Computed values

According to r²SCAN, KYGe4 (R-3m) has a D$_{calc}$ of 4.56 g/cm3, an E$_{coh}$ of 3.84 eV atom⁻¹ and a density of states at the Fermi level of 0.20 per eV per atom.

At the r²SCAN level, AsPO$_{4}$ (Cc) shows a D$_{calc}$ of 3.59 g/cm3, an energy relative to the most stable decomposition products of 22 meV atom⁻¹ and an E$_{coh}$ of 4.79 eV atom⁻¹.

At the r²SCAN level, LiPtGa$_{2}$ (Fm$\bar{3}$m) shows a D$_{calc}$ of 9.98 g/cm3, an energy relative to the most stable decomposition products of 14 meV atom⁻¹, an E$_{coh}$ of 3.89 eV atom⁻¹ and a density of states at the Fermi level of 0.21 per eV per atom.

According to r2SCAN+rVV10, chalcopyrite cadmium tin diarsenide has a D$_{calc}$ of 5.66 g/cm3, an energy relative to the most stable decomposition products of -53 meV atom⁻¹, an E$_{coh}$ of 2.91 eV atom⁻¹ and a density of states at the Fermi level of 0.00 per eV per atom. When CdSnAs2 (I-42d) is measured, the density is 5.72 g/cm³ (chalcopyrite).

According to r2SCAN+rVV10, BiF$_{3}$ (bismuth(III) fluoride) (P6$_{3}$/mmc) has a D$_{calc}$ of 8.67 g/cm3, an energy relative to the most stable decomposition products of 34 meV atom⁻¹ and an E$_{coh}$ of 3.94 eV atom⁻¹. When BiF3 (cubic, Fm-3m) is measured, the density is 8.3 g/cm³ (298 K). When BiF3 (phase not stated) is measured, the cohesive energy is 3.47 eV per atom (heats of formation).

According to r²SCAN, CuScS$_{2}$ (P3m1) has a D$_{calc}$ of 3.95 g/cm3 and an energy relative to the most stable decomposition products of -32 meV atom⁻¹.

At the GGA-PBE level, PdPb$_{2}$ (Pa$\bar{3}$) shows a D$_{calc}$ of 10.77 g/cm3, an energy relative to the most stable decomposition products of 87 meV atom⁻¹, an E$_{coh}$ of 3.31 eV atom⁻¹ and a density of states at the Fermi level of 0.55 per eV per atom.

According to optB86b-vdW, CHPO (P3m1) has a D$_{calc}$ of 2.76 g/cm3 and an energy relative to the most stable decomposition products of 158 meV atom⁻¹.

According to r²SCAN, TiMoP (P$\bar{6}$2m) has a D$_{calc}$ of 6.78 g/cm3, an energy relative to the most stable decomposition products of -117 meV atom⁻¹, an E$_{coh}$ of 5.56 eV atom⁻¹ and a density of states at the Fermi level of 0.34 per eV per atom.

At the GGA-PBEsol level, Mg$_{2}$P (Fm$\bar{3}$m) shows a D$_{calc}$ of 2.19 g/cm3 and a density of states at the Fermi level of 0.68 per eV per atom.

According to r²SCAN, LaRe$_{4}$Ge$_{2}$ (Cmmm) has a D$_{calc}$ of 13.41 g/cm3, an energy relative to the most stable decomposition products of -5 meV atom⁻¹ and a density of states at the Fermi level of 0.41 per eV per atom.

At the r2SCAN+rVV10 level, K$_{2}$O (dipotassium monoxide) (P$\bar{6}$2m) shows a D$_{calc}$ of 2.74 g/cm3, an energy relative to the most stable decomposition products of 34 meV atom⁻¹ and an E$_{coh}$ of 2.75 eV atom⁻¹. In the lab, K2O (Fm-3m) shows a density of 2.35 g/cm³ and a cohesive energy of 2.72 eV per atom (heats of formation).